First-principles data

## CoAgCu2 in Pmm2, uniaxial ε_[001] = +1.6%, ε⊥ = 0
PBEsol results
remark: doubtful
uniaxial stress, positive in tension: 3.165 GPa

## PdPb4 in Ccce, uniaxial [010] strain of +1%
PBEsol results
uniaxial stress, positive in tension: 0.419 GPa

## LaCu2Si2 in I4/mmm, uniaxial [110] strain of +3%
PBEsol results
remark: doubtful
uniaxial stress, positive in tension: 3.872 GPa

## GeSi2N4 in P2_1/m, uniaxial [010] strain of -1.6%
PBEsol results
uniaxial stress, positive in tension: -7.510 GPa

## Ga5As4Sb in Cm, uniaxial [010] strain of +3%
PBEsol results
uniaxial stress, positive in tension: 2.848 GPa

## CsB2C6 in Amm2, uniaxial ε_[010] = +1.6%, ε⊥ = 0
PBE results
uniaxial stress, positive in tension: 5.071 GPa

## W3MoO12 in Pmm2, uniaxial ε_[010] = +2.4%, ε⊥ = 0
PBE results
uniaxial stress, positive in tension: 7.404 GPa

## Fe3Co3Pt2 in Pmmm, uniaxial [100] strain of +1.5%
PBEsol results
remark: doubtful
uniaxial stress, positive in tension: 2.379 GPa

## InCuO in Aem2, -1.5% uniaxial strain along [100]
PBEsol results
remark: doubtful
uniaxial stress, positive in tension: -0.275 GPa

## Nb4C3Si in P6_3/mmc, uniaxial [0001] strain of -2%
r2SCAN results
uniaxial stress, positive in tension: -5.605 GPa

## Zn5Ga in P-6m2, uniaxial [1-100] strain of -1.5%
WC results
uniaxial stress, positive in tension: -1.998 GPa

## PbRe2O6 in R-3m, uniaxial [0001] strain of +2.4%
PBE results
uniaxial stress, positive in tension: 8.623 GPa

## SrCo2P2 in I4/mmm, uniaxial ε_[001] = +1.6%, ε⊥ = 0
PBEsol results
remark: doubtful
uniaxial stress, positive in tension: 1.478 GPa

## ScIn3O6 in R3, uniaxial ε_[0001] = -3%, ε⊥ = 0
PBEsol results
uniaxial stress, positive in tension: -6.724 GPa